zinc blende Ge₀.₅Si₀.₅ in #216, oxygen at an interstitial site (Oᵢ), ordered host, defect in charge state 0; DFT-HSE06 (remark: from a small supercell, whose images affect the defect strongly); nearest-neighbor O–Si distance 1.60 Å; nearest-neighbor O–Ge distance 1.79 Å; distance between O and its 2nd closest neighboring Ge atom 2.84 Å; distance between O and its 2nd closest neighboring Si atom 3.01 Å; d(O–Si) for the 3rd nearest Si atom 3.06 Å